{"compound": "Ba2PO4I", "space_group": "P2_1/c", "method": "DFT-r2SCAN", "distance to the next valence band [eV]": 0.00}